Task: estimate the DFT (r2SCAN) result for Ca2Fe2CP2 [C2/m].
Answer: minimum Fe–C interatomic distance 1.78 angstrom, minimum Fe–P interatomic distance 2.24 angstrom and minimum Ca–C interatomic distance 2.60 angstrom

Q: What does DFT (r2SCAN) give for tetragonal Pd5Y4Sr [P4/mmm]?
A: The minimum Y–Pd interatomic distance is 2.92 angstrom and the minimum Sr–Pd interatomic distance is 3.32 angstrom.

Task: estimate the DFT (r2SCAN) result for tetragonal VNb14Ta [P4/mmm].
Answer: minimum Nb–Nb interatomic distance 2.84 angstrom, minimum Nb–V interatomic distance 2.84 angstrom and minimum Ta–Nb interatomic distance 2.86 angstrom

Q: What does r2SCAN+rVV10 give for Sr2MgAs2 [Ibam]?
A: The minimum Mg–As interatomic distance is 2.65 angstrom and the minimum Sr–As interatomic distance is 3.11 angstrom.